Calculated properties

## tetragonal HZO (HfZrO₄) in I-4m2, no. 119
PBEsol results
energy measured from that of the C2/m ordering with an unlike-pair fraction of 25%: -0.553 meV atom⁻¹